DFT results

underdense amorphous InGaZnO$_{4}$ of density 5.24 g/cm³, O atom (bonded to 1 In, 2 Ga and 1 Zn; 3.80 Å from the defect) at an O vacancy holding one H (charge -1; as H on metal; the missing O was bonded to 1 Ga and 2 Zn; nearest metals Zn at 1.3 Å, Zn at 1.6 Å, Ga at 1.7 Å, In at 3.1 Å and Zn at 3.5 Å) | HSE06 on r²SCAN geometries (remark: such values missed their lab check; a learned potential made the glass; metals trap two of the electrons, and in HSE06 such forms are almost never as stable as charge +1) | electric quadrupole coupling constant C_Q of the O-17 nucleus: -1.89 MHz